Calculated properties

formula  space group  case  theory  result
ordered GaTe0.75Se0.25  P3m1, no. 156  neutral Te_Se, supercell of 32 atoms  r2SCAN+D3(BJ)  calculated ε(lowest unoccupied) − ε(highest occupied) 0.611 eV
CdHg2Te3  P3m1  Bi substituting for Te (next to 1 Cd and 3 Hg), 1 in 12  PBE0  calculated ε(lowest unoccupied) − ε(highest occupied) 0.000 eV
Al1 As2 Ga1 In4 P4  P2, no. 3  Sn_As, 1 out of 4  HSE03  calculated ε(lowest unoccupied) − ε(highest occupied) 0.000 eV; maximum local spin moment 0.328 Bohr magnetons
ordered Cd0.5Zn0.5O  P3m1, no. 156  F_O (next to 1 Cd and 3 Zn), 1 out of 18  PBE+D3(BJ)  calculated ε(lowest unoccupied) − ε(highest occupied) 0.000 eV
Bi2TeSe  P3m1  Sn substituting for Bi (site 6 of 6), 16.7% Sn  PBEsol+D3(BJ)  calculated ε(lowest unoccupied) − ε(highest occupied) 0.000 eV
Sn2GeSi  R3m  In substituting for Sn (next to 1 Ge and 3 Si), 1 in 14  DFT (PBEsol)  calculated ε(lowest unoccupied) − ε(highest occupied) 0.000 eV
ordered Ta0.5Nb0.5P  Pc, no. 7  -  HSE06 hybrid DFT  calculated ε(lowest unoccupied) − ε(highest occupied) 0.071 eV
Cd2 Hg3 Se6 Zn1  Cm, no. 8  Cl_Se (next to 2 Hg and 2 Zn), 8.33% Cl doping  DFT (PBE)  calculated ε(lowest unoccupied) − ε(highest occupied) 0.000 eV
zinc germanium phosphide  P-4m2, no. 115  Si_P, 1 out of 16  DFT (PBEsol)  calculated ε(lowest unoccupied) − ε(highest occupied) 0.000 eV
monoclinic sodium hydroxide  -  neutral H_i, supercell of 24 atoms  HSE06@PBE  calculated ε(lowest unoccupied) − ε(highest occupied) 2.504 eV; net μ_spin per cell 1 Bohr magnetons; maximum local spin moment 0.197 Bohr magnetons
Al1 As1 P1 Tl1  P3m1, no. 156  neutral Tl_i, supercell of 36 atoms  DFT (PBE)  calculated ε(lowest unoccupied) − ε(highest occupied) 0.000 eV
orthorhombic zinc monoantimonide  -  -  AM05  calculated ε(lowest unoccupied) − ε(highest occupied) 0.028 eV
Cd3 Hg3 Se2 Te4  P1, no. 1  Au_Hg (site 1 of 3), 1 out of 6  DFT (PBEsol)  calculated ε(lowest unoccupied) − ε(highest occupied) 0.000 eV
tungsten sulfoselenide  P-6m2, no. 187  neutral V_W (next to 3 S and 3 Se), supercell of 36 atoms  r2SCAN+D3(BJ)  calculated ε(lowest unoccupied) − ε(highest occupied) 0.000 eV
Ge1 Mg2 O6 Si1  R3, no. 146  neutral Si_Mg (site 2 of 2), supercell of 40 atoms  PBEsol0  calculated ε(lowest unoccupied) − ε(highest occupied) 3.787 eV
ordered Ge0.8125Si0.1875  Cm, no. 8  neutral V_Ge (site 1 of 10), supercell of 32 atoms  GFN1-xTB (tight binding)  calculated ε(lowest unoccupied) − ε(highest occupied) 0.000 eV